Computed values

compound	space group	case	functional	remark	result
α-quartz SiO2	P3_221	defect pair of the fluorine interstitial and boron on the silicon site, charge -1, C1 symmetry, local vibrational mode: the 2nd highest of 4	HSE06 at r2SCAN's lattice	its lab check passed, but had no case like this	harmonic frequency ω 1376 1/cm
La3Sn7	Cmmm	r2SCAN structure, axes a < c < b	hybrid DFT (HSE06)	-	areal ballistic conductance for transport normal to the (001) plane 0.310 ×10¹⁵ S/m²; areal ballistic conductance for transport normal to the (100) plane 0.351 ×10¹⁵ S/m²; areal ballistic conductance for transport normal to the (010) plane 0.251 ×10¹⁵ S/m²; areal ballistic conductance for transport normal to the (110) plane 0.350 ×10¹⁵ S/m²; areal ballistic conductance for transport normal to the (101) plane 0.321 ×10¹⁵ S/m²; areal ballistic conductance for transport normal to the (011) plane 0.311 ×10¹⁵ S/m²
an isolated pair of neutral Lu and Bi atoms	-	lowest electronic state found, relative to the separate atoms	scalar-relativistic LDA	not checked against measurements; lacks spin-orbit coupling, which matters here	two-body interaction energy at 2 Å separation 2.476 eV; two-body interaction energy at 2.2 Å separation -1.188 eV; two-body interaction energy at 2.4 Å separation -2.718 eV; two-body interaction energy at 2.6 Å separation -3.119 eV
the reaction MoH(Cp)* → Mo(Cp)* + H* on Si-terminated tetragonal MoSi2(112)	-	-	rev-vdW-DF2	-	Mo-H bond length in the transition state (breaking bond) 2.23 angstrom; rigid-slab imaginary frequency at the first-order saddle point, given as a positive number 442 1/cm; net atomic Bader charges summed over the adsorbate in the transition state 0.04 e; zero-point energy correction to the forward activation energy -0.04 eV
Mo2N(001) slab (β phase, Mo/N termination) with H2O adsorbed	-	-	r2SCAN+rVV10//rev-vdW-DF2	the same calculation in rev-vdW-DF2 missed its lab check	adsorption energy ΔE_ads (exothermic negative) -0.92 eV
the reaction Zn(C2H5)2* → Zn(C2H5)* + C2H5* on Cu(111)	-	-	harmonic transition-state theory on r2SCAN+rVV10//rev-vdW-DF2	the same calculation in rev-vdW-DF2 missed its lab check on barriers; it probably has a faster way to split; no saddle, as the path falls straight to the products; a reactant or product has no intact minimum	log10 of the reverse rate constant in s⁻¹ at 300 °C, per site at unit coverages 9.8
a-InGaZnO4 (low density, 5.24 g/cc)	-	O atom (bonded to 2 In and 1 Ga; 2.74 Å from the defect) at an O vacancy (charge 0; the missing O was bonded to 2 In and 1 Ga; nearest metals In at 1.7 Å, In at 1.8 Å, Ga at 2.2 Å, Ga at 2.9 Å and In at 3.4 Å)	LAK on r2SCAN geometries	such values missed their lab check; a learned potential made the glass	nuclear quadrupole coupling constant C_Q of ¹⁷O 3.46 MHz
CHNH(a) → CNH(a) + H(a) on CoAl(110)-Al/Co	-	-	harmonic transition-state theory on optB88-vdW//rev-vdW-DF2	the same calculation in rev-vdW-DF2 missed its lab check on barriers	log10 of the rate constant of the forward reaction in s⁻¹ at 200 °C 3.6; log10 of the rate constant of the forward reaction in s⁻¹ at 300 °C 5.3; log10 of the rate constant of the forward reaction in s⁻¹ at 400 °C 6.5; log10 of the reverse rate constant in s⁻¹ at 300 °C, per site at unit coverages 3.3